Formula; Symmetry; Case; Functional; Remark; Result
gaseous MoCl6; -; name: molybdenum hexachloride; ωB97X-D3(BJ); -; "zero-point energy correction 0.220 eV; lowest harmonic frequency 46 1/cm; largest harmonic wavenumber 426 1/cm"
cubic aluminium phosphide (AlP); No. 216; Tl_Al at the (111) intrinsic stacking fault, charge 0; r²SCAN (VASP); not checked against measurements; "segregation energy at the site closest to the fault plane (negative = bound) -0.012 eV; minimum segregation energy among sites near the fault, negative if attractive -0.022 eV"
surface reaction CH3CHCHC_ads → CH2CHCHC_ads + H_ads on single-crystal Rh(111); -; -; RPBE//rev-vdW-DF2; -; forward activation barrier from the adsorbed reactant 0.52 eV
beta-trisilicon tetranitride; -; O_N-P_Si associate, charge 0, Cs symmetry; RPBE at r²SCAN's lattice; -; average O–Si bond length over 2 bonds to the defect O 1.648 Å
OC(O)CC(O)CFO/Cu(111) adsorption system; -; -; optB88-vdW//rev-vdW-DF2; "the same calculation in rev-vdW-DF2 missed its lab check; some starts fell apart, so it may be short-lived"; formation energy with H2O(g), CH4(g), HF(g) and H2(g) as reference species 7.98 eV
gas-phase reaction Zn(vinyl)Cl → ZnHCl + C2H2; -; -; r²SCAN-D4//PBE0-D3(BJ); not checked against measurements; heat of reaction at 298 K (ΔH, negative if exothermic) 171.3 kJ/mol
gas-phase dissociative electron attachment e⁻ + MoOCl(NEt2) → MoOCl⁻ + NEt2; -; -; ωB97M-V//ωB97X-D3(BJ); "not checked against measurements; a ground state's spin is unsure"; thermodynamic energy threshold E_thr at 0 K 1.81 eV
the reaction Ir(PF3)4* → Ir(PF3)3* + PF3* on Al/Ir-terminated IrAl(110); -; -; RPBE//rev-vdW-DF2; the saddle is mainly another motion than the bond's breaking; forward activation barrier from the adsorbed reactant 0.11 eV
amorphous indium gallium oxide with an atomic In:Ga ratio of 1:1; -; "O atom (bonded to 2 In and 1 Ga; 3.68 Å from the defect) at interstitial H (charge +1; as a hydroxyl; nearest metals Ga at 2.4 Å, In at 2.7 Å, Ga at 2.8 Å, In at 2.9 Å and In at 3.1 Å)"; HSE06 on r²SCAN geometries; "such values missed their lab check; a learned potential made the glass; includes a lasting rearrangement of the glass"; ¹⁷O quadrupole coupling constant (C_Q) 6.25 MHz
corundum (aluminium oxide); -; As_O center, charge 0, spin 1/2, about C2 symmetry, nucleus: Al with 6 O at 1.86 to 1.97 Å, 4.72 Å from the atom with the most spin, mean of 2 alike; HSE06; the isotropic part lacks core polarization; "smallest-magnitude principal value of the ²⁷Al hyperfine tensor 11.5 MHz; principal ²⁷Al hyperfine coupling of second-largest magnitude 11.6 MHz; principal ²⁷Al hyperfine coupling of largest magnitude 15.7 MHz"
ferroelectric orthorhombic (Pca2_1) ZrO2(001) sandwiched between short-circuited Ni-terminated NiSi2(001) electrodes; -; 8 cation planes thick, fluorite-type NiSi2 strained to fit the film, abrupt single-domain model, polarization counted from cubic fluorite; r²SCAN+rVV10; "not checked against measurements; the electrode is strained by up to 5.8%"; "zero-field out-of-plane polarisation of the structure at the film centre, referenced to the cubic fluorite phase 59.6 μC/cm²; electric displacement D at the film center 60.0 μC/cm²; out-of-plane strain at the film center relative to bulk with the same in-plane lattice parameters -0.3 %"
amorphous In-Ga-Zn-O (In:Ga:Zn = 2:1:2); -; "O atom (bonded to 2 In and 1 Zn; 3.83 Å from the defect) at interstitial H (charge -1; as H on metal; nearest metals Zn at 1.7 Å, Zn at 1.7 Å, In at 2.7 Å, In at 3.2 Å and Zn at 3.4 Å)"; LAK on r²SCAN geometries; "such values missed their lab check; a learned potential made the glass; usually not the lowest form at this charge; the sign means little, as η is near 1"; ¹⁷O quadrupole coupling constant (C_Q) -3.50 MHz